DFT results

crystal & space group & theory & compression modulus [GPa] \\
\hline
cubic Sr2CrOsO6 & - & r2SCAN meta-GGA & 186 \\
CaPbTi2O6 & P4mm & r2SCAN meta-GGA & 85 \\
cubic BaMg2F6 & Fm-3m & r2SCAN meta-GGA & 85 \\
hexagonal ScPt2Ge & P63/mmc & r2SCAN meta-GGA & 171 \\
rhombohedral Ba2Mg(BO3)2 & R-3m & r2SCAN+rVV10 & 105 \\
L12 Fe3Ga & Pm-3m & r2SCAN meta-GGA & 175 \\
rhombohedral Ca2Pb3O8 & R-3m & r2SCAN+rVV10 & 103 \\
orthorhombic ScAlGe & Cmcm & r2SCAN meta-GGA & 96 \\
Lu2S3 & R-3c & DFT (PBE) & 75 \\
Cd5Al3B4 & P-6m2 & r2SCAN meta-GGA & 66 \\
orthorhombic Ag3PS4 & Pmn21 & r2SCAN+rVV10 & 55 \\
KEuO2 & R-3m & r2SCAN meta-GGA & 79 \\